Calculated properties

crystal  functional  remark  activation energy along the proposed path, from the adsorbed reactant [eV]
the reaction MoBr* → Mo* + Br* on Mo(321)  RPBE//rev-vdW-DF2  no saddle, as the path falls straight to the products  0.10